DFT results

According to LAK on r²SCAN geometries, an O atom (bonded to 1 In and 2 Ga at 1.86 to 2.17 Å) in low-density a-InGaZnO4 (ρ = 5.24 g/cm³) (non-defective cell, melt-quench realization 8) (remark: such values missed their lab check; a learned potential made the glass) has a ¹⁷O C_Q of 5.21 MHz.